When the barium tungsten nitride Ba3WN4 in Pbca is calculated with DFT (r2SCAN), the mass density is 6.24 g/cm^3, the ΔE vs. competing phases is -193 meV/atom and the crystal binding energy relative to isolated atoms is 5.29 eV per atom.